{"formula": "amorphous form of InGaZnO₄", "case": "In atom (bonded to 6 O; 3.15 Å from the defect) at interstitial H (charge +1; as a hydroxyl; nearest metals Ga at 2.4 Å, Zn at 2.5 Å, Zn at 2.7 Å, Zn at 2.8 Å and Ga at 3.0 Å)", "xc": "DFT (r2SCAN)", "remark": "such values missed their lab check, which had only other elements; a learned potential made the glass", "quadrupole coupling C_Q of ¹¹⁵In [MHz]": -90, "field-gradient asymmetry η": 0.48}
{"formula": "amorphous phase of In-Ga-Zn-O with 2:1:1 cation stoichiometry", "case": "In atom (bonded to 6 O; to 5 O without the defect; 3.33 Å from the defect) at an O vacancy holding one H (charge -1; as H on metal; the missing O was bonded to 1 Ga and 2 Zn; nearest metals Zn at 1.6 Å, Ga at 1.6 Å, Zn at 2.2 Å, Zn at 2.6 Å and In at 3.3 Å)", "xc": "LAK on r2SCAN geometries", "remark": "such values missed their lab check, which had only other elements; a learned potential made the glass; the structure isn't a minimum in HSE06; it may ionize in a larger cell; metals trap two of the electrons, and in HSE06 such forms are almost never as stable as charge +1; the sign means little, as η is near 1", "quadrupole coupling C_Q of ¹¹⁵In [MHz]": -169}
{"formula": "amorphous phase of In-Ga-Zn-O with 4:2:3 cation stoichiometry", "case": "In atom (bonded to 5 O; 3.78 Å from the defect) at an O vacancy holding one H (charge -1; as H on metal; the missing O was bonded to 1 In, 1 Ga and 2 Zn; nearest metals In at 1.4 Å, In at 2.1 Å, In at 2.1 Å, Zn at 3.0 Å and Ga at 3.4 Å)", "xc": "HSE06 on r2SCAN geometries", "remark": "such values missed their lab check, which had only other elements; a learned potential made the glass; metals trap two of the electrons, and in HSE06 such forms are almost never as stable as charge +1", "quadrupole coupling C_Q of ¹¹⁵In [MHz]": -195}
{"formula": "amorphous In2O3", "case": "In atom (bonded to 5 O at 2.08 to 2.23 Å) (the lower in coupling of 2 such), defect-free, quenched sample 2", "xc": "LAK on r2SCAN geometries", "remark": "such values missed their lab check, which had only other elements; a learned potential made the glass", "quadrupole coupling C_Q of ¹¹⁵In [MHz]": -204}
{"formula": "amorphous phase of In-Ga-Zn-O with 10:1:1 cation stoichiometry", "case": "In atom (bonded to 5 O and 1 H; to 6 O without the defect; 2.20 Å from the defect) at interstitial H (charge -1; as H on metal; nearest metals In at 1.7 Å, In at 2.2 Å, Zn at 2.3 Å, Zn at 3.4 Å and In at 3.5 Å)", "xc": "DFT (r2SCAN)", "remark": "such values missed their lab check, which had only other elements; a learned potential made the glass; usually not the lowest form at this charge; includes a lasting rearrangement of the glass", "quadrupole coupling C_Q of ¹¹⁵In [MHz]": -266, "field-gradient asymmetry η": 0.57}
{"formula": "amorphous phase of In-Ga-Zn-O with 3:1:1 cation stoichiometry", "case": "In atom (bonded to 5 O; 2.90 Å from the defect) at interstitial H (charge -1; as H on metal; nearest metals In at 2.0 Å, In at 2.0 Å, In at 2.8 Å, In at 2.9 Å and In at 3.0 Å)", "xc": "DFT (r2SCAN)", "remark": "such values missed their lab check, which had only other elements; a learned potential made the glass; usually not the lowest form at this charge; includes a lasting rearrangement of the glass", "quadrupole coupling C_Q of ¹¹⁵In [MHz]": 179, "field-gradient asymmetry η": 0.88}
{"formula": "amorphous In-Zn oxide (In:Zn = 1:1)", "case": "In atom (bonded to 5 O and 1 H; to 6 O without the defect; 2.02 Å from the defect) at an O vacancy holding two H (charge 0; as two H on metals; the missing O was bonded to 3 In and 1 Zn; nearest metals Zn at 1.9 Å, In at 2.1 Å, In at 2.2 Å, In at 2.7 Å and Zn at 3.2 Å)", "xc": "LAK on r2SCAN geometries", "remark": "such values missed their lab check, which had only other elements; a learned potential made the glass", "quadrupole coupling C_Q of ¹¹⁵In [MHz]": -139}
{"formula": "amorphous In-Ga oxide (In:Ga = 3:1)", "case": "In atom (bonded to 5 O at 2.13 to 2.20 Å), defect-free, quenched sample 1", "xc": "LAK on r2SCAN geometries", "remark": "such values missed their lab check, which had only other elements; a learned potential made the glass", "quadrupole coupling C_Q of ¹¹⁵In [MHz]": 159}
{"formula": "amorphous phase of In-Ga-Zn-O with 1:1:2 cation stoichiometry", "case": "In atom (bonded to 6 O; 2.82 Å from the defect) at interstitial H (charge -1; as a hydroxyl; nearest metals Ga at 2.3 Å, Zn at 2.4 Å, Zn at 2.5 Å, Ga at 2.6 Å and In at 2.8 Å)", "xc": "HSE06 on r2SCAN geometries", "remark": "such values missed their lab check, which had only other elements; a learned potential made the glass; metals trap two of the electrons, and in HSE06 such forms are almost never as stable as charge +1; includes a lasting rearrangement of the glass; the sign means little, as η is near 1", "quadrupole coupling C_Q of ¹¹⁵In [MHz]": -187}
{"formula": "amorphous In-Ga-Zn oxide (In:Ga:Zn = 2:2:1)", "case": "In atom (bonded to 6 O; to 5 O without the defect; 3.57 Å from the defect) at interstitial H (charge -1; as H on metal; nearest metals In at 1.8 Å, In at 2.1 Å, Ga at 3.3 Å, Zn at 3.4 Å and In at 3.6 Å)", "xc": "HSE06 on r2SCAN geometries", "remark": "such values missed their lab check, which had only other elements; a learned potential made the glass; usually not the lowest form at this charge", "quadrupole coupling C_Q of ¹¹⁵In [MHz]": -331}
{"formula": "amorphous phase of In-Ga-Zn-O with 5:1:6 cation stoichiometry", "case": "In atom (bonded to 5 O; 3.72 Å from the defect) at an O vacancy holding one H (charge +1; as H on metal; the missing O was bonded to 1 In, 1 Ga and 1 Zn; nearest metals Zn at 1.8 Å, Ga at 2.0 Å, In at 2.7 Å, Zn at 3.3 Å and Zn at 3.4 Å)", "xc": "HSE06 on r2SCAN geometries", "remark": "such values missed their lab check, which had only other elements; a learned potential made the glass", "quadrupole coupling C_Q of ¹¹⁵In [MHz]": -273}
{"formula": "amorphous phase of In-Ga-Zn-O with 3:1:2 cation stoichiometry", "case": "In atom (bonded to 5 O at 2.07 to 2.18 Å) (the lower in coupling of 2 such), defect-free, quenched sample 5", "xc": "HSE06 on r2SCAN geometries", "remark": "such values missed their lab check, which had only other elements; a learned potential made the glass", "quadrupole coupling C_Q of ¹¹⁵In [MHz]": 160}
{"formula": "amorphous indium gallium oxide with an atomic In:Ga ratio of 1:1", "case": "In atom (with a share of the trapped electrons; neighbours O at 2.08, 2.11 and 2.27 Å; nearest metal Ga at 2.65 Å; 1.47 Å from the defect) at an O vacancy holding one H (charge -1; as H on metal; the missing O was bonded to 1 In and 2 Ga; nearest metals In at 1.5 Å, Ga at 1.7 Å, Ga at 2.7 Å, Ga at 3.5 Å and In at 3.7 Å)", "xc": "LAK on r2SCAN geometries", "remark": "such values missed their lab check, which had only other elements; a learned potential made the glass; metals trap two of the electrons, and in HSE06 such forms are almost never as stable as charge +1", "quadrupole coupling C_Q of ¹¹⁵In [MHz]": -431, "field-gradient asymmetry η": 0.82}